r²SCAN+SOC predicts that HfRhPtAu intermetallic (Pmmm) has a formation enthalpy of -0.88 eV/atom.